First-principles data

[rev-vdW-DF2] the reaction SiCl2F2* → SiCl2F* + F* on Si-terminated MnP-type RhSi(011) (axes b < a < c) (remark: further bonds break past the saddle): Si-F distance in the transition state (breaking bond) = 1.69 Å, magnitude of the transition state's imaginary frequency (rigid slab) = 147 cm-1, net Bader charge on the adsorbate in the transition state = -0.29 e, zero-point correction to the forward barrier = -0.03 eV
[rev-vdW-DF2] *SiF₃N(CH₃)₂ → *SiF₂N(CH₃)₂ + *F on TaSi₂(101̄2) (Si-terminated) (remark: DFT didn't follow the whole path): Si-F distance in the transition state (breaking bond) = 2.07 Å, magnitude of the transition state's imaginary frequency (rigid slab) = 180 cm-1, net Bader charge on the adsorbate in the transition state = -1.02 e, zero-point correction to the forward barrier = -0.03 eV
[rev-vdW-DF2] F-transfer step from adsorbed SiF₃ to the Ir(111) surface, SiF₃* → SiF₂* + F*: Si-F distance in the transition state (breaking bond) = 2.42 Å, magnitude of the transition state's imaginary frequency (rigid slab) = 192 cm-1, net Bader charge on the adsorbate in the transition state = -0.01 e, zero-point correction to the forward barrier = -0.05 eV
[rev-vdW-DF2] the reaction SiF2I* → SiFI* + F* on Ni/Si-terminated NiSi(111): Si-F distance in the transition state (breaking bond) = 2.15 Å, magnitude of the transition state's imaginary frequency (rigid slab) = 117 cm-1, net Bader charge on the adsorbate in the transition state = -0.45 e, zero-point correction to the forward barrier = -0.02 eV